First-principles data

We ran GGA-PBEsol on AgFeO$_2$ (silver ferrite) [#122] and found that its frequency of the lowest Γ-point optical mode (negative values denote imaginary frequencies) is 26.50 cm-1. We ran PET-MAD-S 1.6 (machine-learned potential) on Mg$_2$LaCdP$_3$ [#194] (at the lattice parameters of Mg$_2$LaZnP$_3$) and found that its frequency of the lowest Γ-point optical mode (negative values denote imaginary frequencies) is -49.33 cm-1. When PdTe2 [P-3m1] (-0.75% uniaxial strain along [0001]) is calculated with AM05 (remark: doubtful: the differences between the cells may be largely numerical noise or rounding), the frequency of the lowest Γ-point optical mode (negative values denote imaginary frequencies) is 76.50 cm-1. We ran r²SCAN on CoNiAgCu [#25] and found that its frequency of the lowest Γ-point optical mode (negative values denote imaginary frequencies) is 95.25 cm-1. When Cu$_3$AsSe$_4$ [#215] is calculated with HSEsol, the frequency of the lowest Γ-point optical mode (negative values denote imaginary frequencies) is 58.44 cm-1. When WC-type niobium mononitride (shear strain of +2.4% between the [11-20] and [0001] directions) is calculated with MACE-MPA-0 (machine-learned potential), the frequency of the lowest Γ-point optical mode (negative values denote imaginary frequencies) is 514.1 cm-1. When AuBC4N4 [P-43m] is calculated with PET-OMAD-S (machine-learned potential), the frequency of the lowest Γ-point optical mode (negative values denote imaginary frequencies) is -37.24 cm-1. When A15 V$_3$Sn [#223] (-1.5% strain along [110], no Poisson relaxation) is calculated with HSE, the frequency of the lowest Γ-point optical mode (negative values denote imaginary frequencies) is 92.90 cm-1.